| Formula | Symmetry | Case | Theory | Result |
|---|---|---|---|---|
| orthorhombic Mn-Pt-Ni compound Mn3Pt4Ni | Cmmm | - | PBEsol | distance from Mn to its farthest first-shell neighbor 2.724 Å |
| orthorhombic lanthanum gold zinc silicide LaAuZn2Si | Imm2 | ε_[100] = +2.4%, uniaxial | HSE06 | near-Fermi-level density of states (DOS, window half-width ≈ 0.2 eV) 0.281 states/eV per atom |
| NpCuSbO | P4/nmm | - | OFR2 | near-Fermi-level density of states (DOS, window half-width ≈ 0.2 eV) 0.818 states/eV per atom; spin polarisation of the electronic states near the Fermi level 78.21 %; largest local spin magnetic moment μ_spin 3.370 μ_B |
| Cd2Be3O5 | I-4m2 | - | r2SCAN | electron effective mass 0.33 m₀ |